First-principles data

## V<sub>3</sub>Cr<sub>2</sub>Al<sub>2</sub> (space group R-3m)
MACE-MPA-0 (machine-learned potential) results
Hill shear modulus: 69.98 GPa
VRH Young's modulus: 181.4 GPa
elastic modulus C<sub>11</sub>: 243.8 GPa
elastic modulus C<sub>12</sub>: 100.8 GPa
elastic modulus C<sub>13</sub>: 97.78 GPa
elastic modulus C<sub>33</sub>: 256.0 GPa

## InAlS<sub>2</sub> (010) surface (space group Ima2), 13.5 Å film
HSE06 hybrid DFT results
ionization energy: 5.2 eV

## Co<sub>4</sub>Al<sub>13</sub> (space group Pnnm), Si incorporated on the Al sublattice (SiAl) (site 8 of 15), 1 in 78
r2SCAN meta-GGA results
average DOS within approximately ±0.4 eV of the Fermi level: 0.298 states/eV per atom

## UCoGe (space group Pnma)
r2SCAN meta-GGA results
remark: doubtful: it includes the strain energy of another functional's geometry
ΔH<sub>f</sub>: -0.4 eV per atom

## PuMn<sub>2</sub>Si<sub>2</sub> (100) surface (space group I4/mmm), 3.8 Å film
PBEsol+SOC results
remark: doubtful
average DOS within approximately ±0.2 eV of the Fermi level: 1.183 states/eV per atom
maximum local spin moment: 2.067 Bohr magnetons
largest single-atom μ<sub>orb</sub> (magnitude): 0.674 Bohr magnetons

## LaCuAlSi2 (space group I-4m2), (100) surface, 8.1 Å film
DFT-LDA results
remark: doubtful: it includes the strain energy of another functional's geometry
surface energy: 1.3 J/m^2

## HfTi<sub>3</sub>CrC<sub>5</sub> (space group R3m), neutral antisite Hf on the Cr sublattice (HfCr), 40-atom cell
r2SCAN meta-GGA results
remark: doubtful: a missing or small moment may come from starting with too little spin, or none
average DOS within approximately ±0.4 eV of the Fermi level: 0.266 states/eV per atom

## VNbO<sub>4</sub> (001) surface (space group I4<sub>1</sub>/a), 10.1 Å film
HISS results
maximum local spin moment: 1.671 Bohr magnetons